| compound | symmetry | system | functional | result |
|---|---|---|---|---|
| Au4Ag | I4/m | zinc dopant on a silver site, 25% Zn | HSE06 | electronic density of states near the Fermi level (within about 0.4 eV) 0.244 states/eV per atom |
| La3NiAl5 | P-62m | tin dopant on an aluminum site (6-fold site), 10% Sn | PBEsol | electronic density of states near the Fermi level (within about 0.4 eV) 0.658 states/eV per atom |
| Zr3NbC4 | Cmmm | - | HSE06 | electronic density of states near the Fermi level (within about 0.4 eV) 0.189 states/eV per atom |
| Ti5Ni4Pd2Al | Imm2 | - | PBEsol | electronic density of states near the Fermi level (within about 0.4 eV) 1.073 states/eV per atom; spin polarization near the Fermi level -0.17 %; largest local magnetic moment (spin contribution) 0.245 μB; ΔE_mix vs. Immm Ti5Ni6Al and Immm Ti5Pd6Al 24.35 meV per atom |